Sc2ZnSb4 in P-4m2, +0.8% biaxial strain in the (001) plane
functional: vdW-DF2
mean in-plane stress σ∥ (positive = tensile): 0.530 GPa

Ti4NbCo5 in P4/mmm, -0.8% biaxial strain in the (100) plane
functional: DFT (PBEsol)
mean in-plane stress σ∥ (positive = tensile): -1.436 GPa

massicot (plumbous oxide), +3.6% biaxial strain in the (100) plane
functional: r2SCAN+rVV10
mean in-plane stress σ∥ (positive = tensile): 3.118 GPa

Ga2TeSe in Ima2, +3% biaxial strain in the (001) plane, other dimensions held
functional: rMS-RPBEl
mean in-plane stress σ∥ (positive = tensile): 1.821 GPa

In2Al5Sb6As in R3m, -4.5% biaxial strain in the (0001) plane, other dimensions held
functional: DFT (PBEsol)
mean in-plane stress σ∥ (positive = tensile): -6.850 GPa

W2Ru5Ni in Amm2, +2% biaxial strain in the (001) plane
functional: r2SCAN meta-GGA
mean in-plane stress σ∥ (positive = tensile): 11.15 GPa

HfFe2B2 in I4/mmm, +1.5% biaxial strain in the (001) plane, other dimensions held
functional: DFT (PBEsol)
mean in-plane stress σ∥ (positive = tensile): 9.153 GPa

high-pressure clinoenstatite (MgSiO3) in C2/c, +1% biaxial strain in the (100) plane
functional: rigid-ion Morse (force field)
mean in-plane stress σ∥ (positive = tensile): 1.854 GPa

silicon(IV) oxide in P2_1/c, -3% biaxial strain in the (001) plane
functional: r2SCAN meta-GGA
remark: doubtful
mean in-plane stress σ∥ (positive = tensile): -1.527 GPa

FeCo2Ni in I-4m2, -0.8% biaxial strain in the (001) plane
functional: DFT (PBEsol)
remark: doubtful
mean in-plane stress σ∥ (positive = tensile): -2.244 GPa

C17H15NO4 in P1, +1% biaxial strain in the (001) plane
functional: r2SCAN+D3(BJ)
mean in-plane stress σ∥ (positive = tensile): 0.107 GPa

TiOsFeAl in F-43m, +2.4% biaxial strain in the (001) plane
functional: r2SCAN meta-GGA
mean in-plane stress σ∥ (positive = tensile): 6.632 GPa

SrRuFeO6 in P-31c, -4.5% biaxial strain in the (0001) plane
functional: HSE06 hybrid DFT
mean in-plane stress σ∥ (positive = tensile): -13.22 GPa

carbon ditelluride in Pbcn, +2.4% biaxial strain in the (001) plane
functional: PET-OMAD-S+D3(BJ) (machine-learned potential)
mean in-plane stress σ∥ (positive = tensile): 0.636 GPa

Mn2Rh3Sb in P-3m1, -1.5% biaxial strain in the (0001) plane
functional: DFT (PBEsol)
mean in-plane stress σ∥ (positive = tensile): -5.533 GPa

ZnAc2O4 in I4/mmm, -0.5% biaxial strain in the (001) plane
functional: MACE-MPA-0+D3(BJ) (machine-learned potential)
mean in-plane stress σ∥ (positive = tensile): -1.282 GPa

Pd5ZnBi in P4/mmm, +2% biaxial strain in the (001) plane
functional: DFT (PBEsol)
mean in-plane stress σ∥ (positive = tensile): 1.942 GPa

Ba4Mg4AsP3O2 in Amm2, -4.5% biaxial strain in the (010) plane
functional: DFT (PBEsol)
mean in-plane stress σ∥ (positive = tensile): -7.357 GPa

Pb5CdSe3Te3 in P3m1, -4.5% biaxial strain in the (11-20) plane, other dimensions held
functional: DFT (PBEsol)
mean in-plane stress σ∥ (positive = tensile): -6.730 GPa

platinous sulfide in P4_2/m, +2% biaxial strain in the (100) plane, other dimensions held
functional: r2SCAN meta-GGA
mean in-plane stress σ∥ (positive = tensile): 6.518 GPa